* LaNi4Au in P-6m2: r2SCAN meta-GGA density of states within about 0.4 eV of the Fermi level 0.797 states/eV per atom, spin polarisation near the Fermi level -49.67 %, largest spin moment on one atom 0.415 μB
* LaCoC in P4_2/mmc, neutral native C interstitial, 24-atom cell: rMGGAC density of states within about 0.4 eV of the Fermi level 0.573 states/eV per atom
* VPtGa in I4mm, neutral Pt vacancy defect, 27-atom cell: BEEF-vdW density of states within about 0.4 eV of the Fermi level 0.755 states/eV per atom
* A15 Mo3Al in Pm-3n, Mo-site Bi, 1 in 24: GGA-PBEsol density of states within about 0.4 eV of the Fermi level 0.539 states/eV per atom
* SrCrNiP2 in I-4m2: DFT-LDA density of states within about 0.4 eV of the Fermi level 0.655 states/eV per atom
* LaScGa2 in P4/mmm, neutral Sc vacancy defect, 32-atom cell: r2SCAN meta-GGA density of states within about 0.4 eV of the Fermi level 0.637 states/eV per atom
* PdAgTl2Cl6 in I4/m, In substituting for Tl, 1 in 6: TASK density of states within about 0.4 eV of the Fermi level 0.233 states/eV per atom
* TiIr2In in I4/mmm, Ti-site Hf, 12.5% Hf: MS-PBEl density of states within about 0.4 eV of the Fermi level 0.282 states/eV per atom
* Nb8CN4 in P4/mmm: r2SCAN meta-GGA density of states within about 0.4 eV of the Fermi level 0.553 states/eV per atom
* La5Ir2 in C2/c: r2SCAN meta-GGA density of states within about 0.4 eV of the Fermi level 1.028 states/eV per atom
* Sr3Ga3Al2 in P2_1/m: r2SCAN meta-GGA density of states within about 0.4 eV of the Fermi level 0.334 states/eV per atom
* Ti2Rh in I4/mmm, Ti-site Cu, 1 in 18: r2SCAN meta-GGA density of states within about 0.4 eV of the Fermi level 0.734 states/eV per atom
* CaNbSi2O7 in C2: r2SCAN meta-GGA density of states within about 0.4 eV of the Fermi level 0.470 states/eV per atom
* L10 TiAl, Al-site As, 6.25% As: HSE12 density of states within about 0.4 eV of the Fermi level 0.467 states/eV per atom
* Ti7Nb3Ga3Sb3 in P-62m: GGA-PBEsol (remark: doubtful: the average over energy may be far from the value at the Fermi level itself, and can even change the other way) density of states within about 0.4 eV of the Fermi level 0.853 states/eV per atom
* D019 Ti3In, In-site Cd, 1 in 6: optB88-vdW density of states within about 0.4 eV of the Fermi level 1.350 states/eV per atom
* Ag2Zn3Al2 in C2/m, Al-site Cd, 1 in 8: HISS density of states within about 0.4 eV of the Fermi level 0.256 states/eV per atom
* Ag2AlGaTe4 in Pc: r2SCAN meta-GGA density of states within about 0.4 eV of the Fermi level 0.084 states/eV per atom, energy of mixing from AgAlTe2 and AgGaTe2 in the Pmn21 structure 0.018 meV/atom
* Zr6RuTeSe in P-6: HSE12s density of states within about 0.4 eV of the Fermi level 0.595 states/eV per atom, shear modulus (Hill average) 67.01 GPa, Young's modulus (Hill average) 171.4 GPa, highest zone-centre vibration of the computed cell 233.1 cm⁻¹, energy of mixing from Zr6RuTe2 and Zr6RuSe2 in the P-62m structure 0.333 meV/atom, Poisson's ratio (Hill average) 0.279
* Ga3N2As in P3m1, Cd substituting for Ga (site 3 of 6), 1 in 18: r²SCAN+D3(BJ) density of states within about 0.4 eV of the Fermi level 0.064 states/eV per atom
* Sr3Cu4As4 in P-3m1, La substituting for Sr (site 2 of 2), 1 in 9: HSE06 hybrid DFT density of states within about 0.4 eV of the Fermi level 0.295 states/eV per atom
* L12 VRh3: HSE06 hybrid DFT density of states within about 0.4 eV of the Fermi level 0.397 states/eV per atom
* FeCo4Ga3 in R-3m, Co-site Ir (8-fold site), 1 in 16: optPBE-vdW density of states within about 0.4 eV of the Fermi level 0.577 states/eV per atom, spin polarisation near the Fermi level -0.15 %, net spin moment of the cell 20.62 μB, largest spin moment on one atom 2.758 μB
* In7As5Sb2 in Immm, neutral native As interstitial, 28-atom cell: r2SCAN meta-GGA density of states within about 0.4 eV of the Fermi level 0.338 states/eV per atom